Computed values

At the transition-state theory on optB88-vdW//r2SCAN+rVV10 level, the reaction [C4H9S]* + HfCp(OMe)3 → OMe* + [C4H9S]Hf(C5H5)(OMe)2 (HfCp(OMe)3 = (cyclopentadienyl)trimethoxohafnium) at a full inhibitor layer of butanethiol (bound by BuSH → C4H9S* + ½ H2; 6.1 per nm²) on pristine Cu(111) (1.48 nm² periodic slab, gas held at 10 Pa) (remark: not checked against measurements; a surface atom is drawn up, over an unknown barrier; an inhibitor lifts off the surface, over an unknown barrier; from a constrained structure, not a true saddle; with estimated vibrations) shows an Arrhenius parameter Ea for the rate constant from the adsorbed state at 250 °C of 3.33 eV, a log10(k/s⁻¹) from the adsorbed state at 250 °C of -21.6 and a log10 of the fraction of impinging molecules that react at 250 °C of -35.1.

According to transition-state theory on rev-vdW-DF2//r2SCAN+rVV10, the reaction [C6H6N]* + WOCl4 → Cl* + [C6H6N]WOCl3 at a full inhibitor layer of aniline (bound by aniline → C6H6N* + ½ H2; 4.5 per nm²) on bare TiN(100) (1.78 nm² cell, gas at 10 Pa) (remark: not checked against measurements; from a constrained structure, not a true saddle; the adsorbed precursor is ionized, so this holds only at about one per cell; the top may be a constrained point on the way into the layer; with estimated vibrations) has an Arrhenius parameter Ea for the rate constant from the adsorbed state at 400 °C of 1.91 eV and a log10(k/s⁻¹) from the adsorbed state at 400 °C of -3.1.

According to transition-state theory on rev-vdW-DF2//r2SCAN+rVV10, the reaction Hf(NMe2)4 → Hf(NMe2)3* + NMe2* (Hf(NMe2)4 = tetrakis(dimethylamido)hafnium) at a full inhibitor layer of octylphosphonic acid (bound by OctPO3H2 → PC8H18O3* + ½ H2; 5.7 per nm²), less one molecule per cell, on bare Ru(0001) (1.57 nm² cell, gas at 10 Pa) (remark: not checked against measurements; a surface atom is drawn up, over an unknown barrier; from a constrained structure, not a true saddle; the reference layer relaxed to a lower form; with estimated vibrations) has a log10(k/s⁻¹) from the adsorbed state at 250 °C of -76.2.

At the optB88-vdW//r2SCAN+rVV10 level, the reaction HfCp(NMe2)3 → Hf(C5H5)(NMe2)2* + NMe2* (HfCp(NMe2)3 = (cyclopentadienyl)tris(dimethylamido)hafnium) on bare amorphous HfO2 (1.19 nm² cell) (remark: r2SCAN+rVV10 missed its lab check on barriers; one patch of a glass that a learned potential made) shows a transition-state energy relative to the separated reactants of -2.69 eV.

At the HSE06-D3(BJ)//r2SCAN+rVV10 level, the reaction Ru(dmbd)(CO)2* + H2 → Ru(dmbd)(CO)2(H2) (which leaves the surface) on amorphous MoO3 with 4.1 OH per nm² (a model of molybdenum's native oxide), carrying the product of Ru(dmbd)(CO)3 → Ru(dmbd)(CO)2* + CO (slab cell with a surface area of 1.46 nm²) (remark: not checked against measurements; a structure isn't fully relaxed; its electronic state is in doubt; one patch of a glass that a learned potential made; the precursor's own reaction is doubtful) shows a reaction energy before product desorption, relative to the separated reactants of -0.07 eV and an energy cost of desorbing the volatile by-product of 1.19 eV.

At the r2SCAN+rVV10 level, HfCl4 adsorbed on a full inhibitor layer of acetic acid (bound by AcOH + OH* → C2H3O2* + H2O; 4.5 per nm²), less one molecule per cell, on hydroxylated m-ZrO2(-111) surface (4.5 bridging OH/nm²) (slab cell with a surface area of 1.33 nm²) shows a d_min(Hf_molecule–O_inhibitor) of 2.32 Å, a shortest Cl–Zr distance between the molecule and the surface (Cl in the molecule, Zr in the surface) of 2.68 Å, a shortest Hf–O distance between the molecule and the surface (Hf in the molecule, O in the surface) of 2.06 Å, a precursor Hf height above the top non-hydrogen atom of the undisturbed layer of -1.1 Å and a net Bader charge of the adsorbed molecule of -0.13 e.

According to optB88-vdW//r2SCAN+rVV10, the reaction Si-H* + Ge2H6 → Si-GeH2(GeH3)* + H2 on hydrogen-terminated silicon (110) surface with one H atom on each topmost Si (slab cell with a surface area of 1.25 nm²) (remark: r2SCAN+rVV10 missed its lab check on barriers; a lower path may exist) has an energy barrier with respect to the adsorbed state of 2.54 eV and a transition-state energy relative to the separated reactants of 2.18 eV.

At the r2SCAN+rVV10 level, H2 adsorbed on a full inhibitor layer of 3-hexyne (bound by hexyne → C6H9* + H*; 2.6 per nm²) on bare C54-phase TiSi2(001) (slab cell with a surface area of 1.57 nm²) (remark: the slab has a lower form) shows a dipole moment change per cell upon adsorption (positive end outward = positive) of -0.03 e Å, a work-function shift on adsorption of 0.04 eV, a ZPVE contribution to the adsorption energy of 0.14 eV and an entropy of adsorption in the harmonic approximation at 250 °C and 1 bar of -120 J/(mol K).

At the transition-state theory on r2SCAN+rVV10 level, the reaction [C6H5N]H* + Hf(NMe2)4 → [C6H5N]Hf(NMe2)3* + HNMe2 (Hf(NMe2)4 = tetrakis(dimethylamido)hafnium) at a full inhibitor layer of aniline (bound by aniline → C6H6N* + H*; 1.4 per nm²) on dried non-crystalline SiO2 featuring exposed, strained Si sites and free OH groups at an areal density of 1.4 nm⁻² (1.45 nm² periodic slab, gas held at 10 Pa) (remark: not checked against measurements; a higher saddle may lie on the way; an unconfirmed saddle; one patch of a glass that a learned potential made; the slab has a lower form; with estimated vibrations) shows a log10(k/s⁻¹) from the adsorbed state at 250 °C of -1.9.

According to transition-state theory on r2SCAN+rVV10, the reaction [C4H9S]* + MoO2Cl2 → Cl* + [C4H9S]MoO2Cl at a full inhibitor layer of butanethiol (bound by BuSH → C4H9S* + ½ H2; 6.1 per nm²), less one molecule per cell, on pristine W(110) (1.48 nm² periodic slab, gas held at 10 Pa) (remark: not checked against measurements; from a constrained structure, not a true saddle; the adsorbed precursor is ionized, so this holds only at about one per cell; the reference layer relaxed to a lower form; the top may be a constrained point on the way into the layer; with estimated vibrations) has a log₁₀ of the Arrhenius prefactor for the surface reaction starting from the adsorbed state, in s⁻¹, at 400 °C of 12.2 and a log10(k/s⁻¹) from the adsorbed state at 400 °C of 7.7.

At the HSE06-D3(BJ)//r2SCAN+rVV10 level, the reaction Si-H* + Ru(EtCp)2 → Si-Ru(EtCp)* + EtCpH (Ru(EtCp)2 = bis(ethylcyclopentadienyl)ruthenium) on β-Si3N4(0001) with Si-H and NH surface densities of 6.0 and 6.0 nm⁻² (slab cell with a surface area of 1.50 nm²) (remark: not checked against measurements) shows a reaction energy before product desorption, relative to the separated reactants of 1.30 eV, a reaction energy between isolated reactants and isolated products of 1.80 eV and an energy cost of desorbing the volatile by-product of 0.50 eV.

According to RPBE//r2SCAN+rVV10, tricarbonyl(trimethylenemethane)ruthenium adsorbed on (2×1) oxygen-covered Mo(110) surface (½ ML in threefold sites) (slab cell with a surface area of 1.12 nm²) (remark: not checked against measurements; a lower, reacted state exists) has a ΔE_ads for the molecularly adsorbed state (negative = stable) of 1.43 eV.